Experiment gives InGaO3 (β-Ga2O3 type, C2/m) a band gap of 3.3 eV (approximate). At the HSEsol level, InGaO3 (space group Cm) shows a computed smallest direct gap of 2.857 eV.
At the GW (G₀W₀@LDA) level, Ga2AlPAs2 (space group P3m1) (under uniaxial strain of +1.2% in the [0001] direction) shows a computed smallest direct gap of 1.087 eV.